We ran r²SCAN+rVV10 on a substrate-free ZrO2 film with a thickness of 8 cation layers, cut parallel to the (011) plane of the polar Pca21 crystal (polar axis along c, each face with 1 × (2 N substituted for 3 O) per 38 Å² surface cell) (remark: not checked against measurements; it may have no barrier to the lower form; only metastable) and found that its mean bond length of N bound to 3 cations (at the polarization's positive face) is 2.15 Å, its mean Bader charge of N bound to 3 cations (at the polarization's positive face) is -1.75 e, its mean bond length of O bound to 3 cations (at the polarization's positive face) is 2.12 Å and its mean Bader charge of O bound to 3 cations (at the polarization's positive face) is -1.32 e.
We ran r²SCAN+rVV10 on an unsupported w-AlN(0001) film (P6_3mc, 3 cation layers) (2×2 supercell, 3 OH⁻ adsorbed on the positive surface and as many H⁺ on the negative surface per 33 Å² cell) (remark: not checked against measurements) and found that its mean bond length of N bound to 3 cations (at the polarization's negative face) is 1.81 Å, its mean Bader charge of N bound to 3 cations (at the polarization's negative face) is -2.36 e, its mean bond length of NH bound to 3 cations (at the polarization's negative face) is 1.90 Å and its mean Bader charge of NH bound to 3 cations (at the polarization's negative face) is -1.63 e.
We ran r²SCAN+rVV10 on an unsupported w-GaN(11-20) film (P6_3mc, 3 cation layers) (clean slab) (remark: not checked against measurements) and found that its mean bond length of N bound to 3 cations (at the surface) is 1.89 Å and its mean Bader charge of N bound to 3 cations (at the surface) is -1.52 e.